First-principles data

4H-SiC (space group P63mc), C_Si defect, most favourable atomic arrangement for each defect charge by HSE06 (remark: not checked against measurements) => change in formation energy at a hydrostatic volume change of -1.5% (charge 0) -223 meV, change in formation energy at a hydrostatic volume change of +1.5% (charge 0) 215 meV, change in formation energy at -2% biaxial strain in the (001) plane (charge 0) -561 meV, change in formation energy at +2% biaxial strain in the (001) plane (charge 0) 498 meV, change in formation energy at -1% strain under uniaxial stress along [100] (charge 0) -107 meV, change in formation energy at +1% strain under uniaxial stress along [100] (charge 0) 104 meV
rhombohedral ZnInGaO4 (space group R3m), Se_O defect, ordered cell, site: O, coordination: 1 Ga + 3 Zn, charge: 0, defect conc.: 1E+20 cm-3, temp.: 300 K, relaxation-time approx. by r2SCAN + T-matrix and Boltzmann transport (remark: this method missed its lab check; the real, disordered material conducts heat much less well) => phonon frequency (below which 50% of the heat is carried) 1.3 THz, phonon mean free path (below which 50% of the heat is carried) 240 nm